Calculated properties

the second transition state in the aqueous cleavage of the Si-H bond of Si(SiH3)3-H (a cluster model of silicon) by F⁻, 4 further explicit waters, etchant at 1 mol/L, associative path; at this point: Si-H breaks and H transfer / B3LYP-D4/C-PCM / Si-H distance (bond to the leaving group) 2.294 Å / magnitude of the imaginary frequency 98 cm-1
gas-phase oxidative addition MoHCp(CO)2 + SiH2Cl2 → MoH2(SiHCl2)Cp(CO)2 / ωB97X-D3(BJ) (remark: the bond is only partly broken in the product) / Si-H distance (broken bond, in the product) 1.92 Å / Si-H Mayer bond order (broken bond, in the product) 0.25 / Mo-Si distance (new bond in the product) 2.48 Å / Mo-Si Mayer bond order (new bond in the product) 0.80 / Mo-H distance (new bond in the product) 1.71 Å / Mo-H Mayer bond order (new bond in the product) 0.59
intermediate in the aqueous cleavage of the Si-H bond of SiH(OH)2-H by HF, 3 further explicit waters, etchant at 1 mol/L, associative path; at this point: adduct / B3LYP-D4/C-PCM / Si-H distance (bond to the leaving group) 1.489 Å / Si-F distance (new bond) 1.769 Å / angle between the new bond and the bond to the leaving group 89 degrees
third transition state in the aqueous cleavage of the Si-H bond of Si(SiH3)(OH)2-H (a cluster model of silicon) by NH2O⁻, 3 further explicit waters, etchant at 1 mol/L, associative path; at this point: H transfer / B3LYP-D4/C-PCM / Si-H distance (bond to the leaving group) 3.486 Å / magnitude of the imaginary frequency 948 cm-1
transition state in the aqueous cleavage of the Si-H bond of Si(GeH3)3-H (a cluster model of SiGe) by acid hydrolysis with H3O⁺, 3 further explicit waters, etchant at 1 mol/L, direct path with no adduct; at this point: Si-O forms, Si-H breaks and 3 H transfers / B3LYP-D4/C-PCM / Si-H distance (bond to the leaving group) 1.731 Å / magnitude of the imaginary frequency 646 cm-1 / Si-O distance (forming bond) 2.072 Å / angle between the forming bond and the bond to the leaving group 175 degrees
the first transition state in the aqueous cleavage of the Si-H bond of SiH2(GeH3)-H (a cluster model of SiGe) by water (helped by NH3), 3 further explicit waters, etchant at 1 mol/L, associative path; at this point: Si-O forms and H transfer / B3LYP-D4/C-PCM / Si-H distance (bond to the leaving group) 1.486 Å / magnitude of the imaginary frequency 138 cm-1 / Si-O distance (forming bond) 2.297 Å / angle between the forming bond and the bond to the leaving group 81 degrees
Mo in #229, Si_Mo + H_i defect complex, supercell size: 108 sites / r2SCAN meta-GGA / Si-H distance (in the most stable configuration found) 2.89 Å
transition state for the gas-phase protolysis reaction SiH2IN(CH3)2 + HI → SiHI2N(CH3)2 + H2, on the S = 0 spin surface / ωB97X-D3(BJ) / Si-H distance (breaking bond) 1.76 Å / Si-H Mayer bond order (breaking bond) 0.34 / H-I distance (breaking bond) 2.16 Å / H-I Mayer bond order (breaking bond) 0.20 / Si-I distance (forming bond) 2.91 Å / Si-I Mayer bond order (forming bond) 0.60
the second transition state in the aqueous oxidation of the Si-H bond of Si(OH)-H on an edge of a ten-atom cage cut from silicon and capped with H, as on a (100) face (a cluster model of silicon) by H2O2 with HF, 3 further explicit waters, etchant at 1 mol/L, its parts already together, multistep oxidation; at this point: H-O forms, Si-H breaks, O-O breaks and 2 H transfers / B3LYP-D4/C-PCM / Si-H distance (bond to the leaving group) 1.582 Å / magnitude of the imaginary frequency 622 cm-1
second transition state in the aqueous cleavage of the Si-H bond of Si(OH)-H on an edge of a ten-atom cage cut from silicon and capped with H, as on a (100) face (a cluster model of silicon) by HF with H3O⁺, 3 further explicit waters, etchant at 1 mol/L, its parts already together, associative path; at this point: Si-H breaks and 2 H transfers / B3LYP-D4/C-PCM / Si-H distance (bond to the leaving group) 1.793 Å / magnitude of the imaginary frequency 820 cm-1
the first transition state in the aqueous cleavage of the Si-H bond of Si(SiH3)(SnH3)(OH)-H (a cluster model of SiGeSn) by HF2⁻, 3 further explicit waters, etchant at 1 mol/L, associative path; at this point: Si-F forms / B3LYP-D4/C-PCM / Si-H distance (bond to the leaving group) 1.487 Å / magnitude of the imaginary frequency 122 cm-1 / Si-F distance (forming bond) 2.147 Å / angle between the forming bond and the bond to the leaving group 80 degrees
transition state in the aqueous cleavage of the Si-H bond of SiH(CH3)2-H (a cluster model of hydrogen-rich SiC or SiCO) by water, 3 further explicit waters, in pure water, direct path with no adduct; at this point: Si-O forms, Si-H breaks and 4 H transfers / B3LYP-D4/C-PCM / Si-H distance (bond to the leaving group) 1.698 Å / magnitude of the imaginary frequency 692 cm-1 / Si-O distance (forming bond) 1.856 Å / angle between the forming bond and the bond to the leaving group 168 degrees